Calculated properties

According to hybrid DFT (HSE06), a (110) slab of tetragonal Y4ZnAl3 in P4/mmm (7.5 Å thick film) (remark: doubtful) has a density of states within about 0.2 eV of the Fermi level of 0.656 states/eV per atom.
At the DFT-PBEsol level, a (100) slab of tetragonal LuCuAs2 in P4/nmm (9.5 Å thick film) shows a density of states within about 0.2 eV of the Fermi level of 0.314 states/eV per atom.
According to DFT (r2SCAN), a Ta substitutional on Al (Ta(Al)) (6-fold site) in trigonal Cu2Al3 in P-3m1 (1 out of 27) has a density of states within about 0.4 eV of the Fermi level of 0.303 states/eV per atom.
According to r²SCAN+D3(BJ), a (010) slab of orthorhombic Cu2GeS2Se in Imm2 (5.6 Å thick film) has an ionization energy of 4.97 eV.
According to HSE06+D3(BJ), triclinic H2VSeO5 in P-1 has a computed gap between filled and empty levels of 3.304 eV and a largest spin moment on one atom of 0.817 μB.
According to hybrid DFT (HSE06), neutral interstitial Ga (Ga(i)) in orthorhombic TlGaO2 in Ima2 (32 atoms/cell) has a computed widest gap near the Fermi level of 1.058 eV and a computed gap between filled and empty levels of 0.000 eV.
At the r²SCAN+D3(BJ) level, a P substitutional on N (P(N)) in tetragonal Sc2TiSnN in P4/mmm (1 out of 6) shows a substitution energy of 2.56 eV.
At the hybrid DFT (HSE06) level, a Ta substitutional on Mo (Ta(Mo)) in A15 Mo3Ge in Pm-3n (1 out of 24) shows a substitution energy of -0.46 eV.